First-principles data

Pb4SnS2Se3 (R-3m) was studied in SevenNet-0 (machine-learned potential), where its volume per atom equals 28.4 A^3/atom.
Na4H3F (Pm-3m) was studied in r2SCAN+D3(BJ), where its volume per atom equals 12.9 A^3/atom.